{"formula": "heavily doped InSb (F-43m) with 6.25% substitution of In by Cd ([Cd] = 9.0×10²⁰ cm⁻³)", "case": "periodic impurity array (q = 0), undoped r2SCAN+rVV10 latt. params., w/o SOC", "xc": "TASK on r²SCAN geometries", "remark": "not checked against measurements", "host-core-aligned shift of the valence band maximum (VBM) with doping [eV]": 0.109, "VBM spectral weight [%]": 98, "Cd character at the top of the valence band [%]": 2.1, "doping-induced conduction band edge shift (aligned at the host cores) [eV]": 0.140, "unfolded spectral weight of the conduction band minimum [%]": 98, "Cd share of the CB edge [%]": 2.5}